compound; symmetry; case; theory; remark; result
Hf2Nb2Ta3TiC8; P1; -; DFT-HSE06; doubtful: it includes the strain energy of another functional's geometry; mixing energy relative to HfNbTi2C4 and HfNbTa2C4 in the C2/m structure -10.79 meV/atom
In3As2Sb; P-3m1; neutral interstitial copper (Cu_i), 24-atom host supercell; HISS; -; DOS near E_F (about ±0.4 eV) 0.350 states/eV per atom